Simulation summary

r2SCAN-D4/SMD//B3LYP-D4 with 12 explicit outer waters gives the aqueous half-reaction [Ir(OH)2(H2O)4]²⁺ + e⁻ ⇌ [Ir(OH)2(H2O)4]⁺ (remark: the method's mean absolute error on like measurements is 0.30 V) a standard electrode potential vs SHE of 0.58 V.
PBE0-D3(BJ)/SMD//B3LYP-D4 with no outer waters gives the aqueous half-reaction [SnCl(OH)3(H2O)2] + 2 H⁺ + 2 e⁻ ⇌ [SnCl(OH)(H2O)2] + 2 H2O (remark: the same calculation in ωB97M-V/SMD missed its lab check; the method's mean absolute error on like measurements is 0.38 V) a standard electrode potential vs SHE of 0.40 V.
PBE0-D3(BJ)/SMD//B3LYP-D4 with 12 explicit outer waters gives the aqueous half-reaction [Pt(OH)4(H2O)2] + 2 e⁻ ⇌ [Pt(OH)4]²⁻ + 2 H2O (remark: the method's mean absolute error on like measurements is 0.19 V) a standard electrode potential vs SHE of 0.45 V.
PBE0-D3(BJ)/SMD//B3LYP-D4 with no outer waters gives the aqueous half-reaction [VOCl2(H2O)3] + H⁺ + e⁻ ⇌ [VCl2(OH)(H2O)3] (remark: the same calculation in ωB97M-V/SMD missed its lab check; the method's mean absolute error on like measurements is 0.38 V) a standard electrode potential vs SHE of 0.43 V.